DFT results

PBE0-D3(BJ) on r2SCAN+rVV10 geometries predicts that one CO2 molecule in porous organosilica glass (SiCOH) with Me/Si = 2/3 (simulation cell: Si₂₇C₁₈O₄₅H₅₄) (most stable location in one simulation box, center-to-nearest-atom distance in undisturbed glass: 2.83 Å, shortest contact: O···H 2.72 Å) (remark: not checked against measurements; the glass is a bond-switching model) has a solution energy (relative to the free gas, negative if bound) of -0.35 eV.
optB88-vdW//rev-vdW-DF2 gives CCH₂CH₂C on O-precovered Ir(211) (3.7 O/nm²) (surface cell area 1.09 nm²) (remark: the same calculation in rev-vdW-DF2 missed its lab check on clean surfaces) an E_f (vs. CH₄(g), H₂(g)) of 3.30 eV and a weakening of adsorption relative to the clean surface (positive if weaker) of 0.66 eV.